Simulation summary

crystal & system & functional & remark & result \\
\hline
bare monoclinic HfO2(-111) & C atom (in C4H9O; bonded to 3 H and C; one of 3 alike) of reacted tBuOH (split into C4H9O (on Hf) and H (on O)), coverage 0.76 per nm² & r2SCAN+rVV10 & other products may be lower & internuclear distance of the carbon-hydrogen bond 1.09 Å; C-C bond distance 1.53 Å; height z (z = 0 at the top heavy atom of the adsorbate-free surface) 2.8 Å \\
(101) face of alpha-cristobalite SiO$_{2}$ carrying 4.9 hydroxyls per square nanometre as single silanols & C atom (in a molecule with no bond to the surface; bonded to 3 H and C) of intact adsorbed Si(nPr)(OMe)3, coverage 0.61 per nm² & r2SCAN+rVV10 & - & internuclear distance of the carbon-hydrogen bond 1.09 Å; C-C bond distance 1.52 Å; height z (z = 0 at the top heavy atom of the adsorbate-free surface) 6.2 Å \\
In$_{2}$O$_{3}$(111) (bixbyite, clean surface) & C atom (bonded to 3 H and N; one of 8 alike) of intact adsorbed Hf(NMe2)4, coverage 0.56 per nm² & r2SCAN+rVV10 & - & internuclear distance of the carbon-hydrogen bond 1.10 Å; internuclear distance of the carbon-nitrogen bond 1.45 Å; height z (z = 0 at the top heavy atom of the adsorbate-free surface) 2.5 Å \\
hydroxylated α-Al$_{2}$O$_{3}$ (0001) facet with bridge-bonded OH at a surface concentration of 15.3/nm² & C atom (in a molecule with no bond to the surface; bonded to 3 H and O) of intact adsorbed Hf(MeCp)2Me(OMe), coverage 0.73 per nm² & r2SCAN+rVV10 & - & internuclear distance of the carbon-hydrogen bond 1.10 Å; internuclear distance of the carbon-oxygen bond 1.41 Å; height z (z = 0 at the top heavy atom of the adsorbate-free surface) 2.9 Å \\